- tetragonal BiSn4Sb5 (#139): r2SCAN+rVV10 unscreened plasma energy of the conduction electrons 7.89 eV, unscreened plasma energy (minimum over polarisation directions) 7.79 eV, lowest volume plasmon energy E_p 5.06 eV, −ε′/ε″ (633 nm) 1.8, solar energy absorption of an opaque layer 14 %, daylight transmittance of a 10 nm film 14 %
- tetragonal InZn4Ba2Si3 (#115): r2SCAN (remark: metallic, and in good metals electrons carry most of the heat) B/G ratio 1.63, P-wave velocity V_P 4.45 km s⁻¹, transverse sound velocity 2.58 km s⁻¹, average sound velocity 2.87 km s⁻¹, T_Debye 306 K, κ_L,min 0.69 W m⁻¹ K⁻¹